Simulation summary

Formula  Symmetry  Case  Functional  Calculated band gap [eV]
ScInAl2N4  C2/m  (010) surface, 4.6 Å film  PBEsol  0.00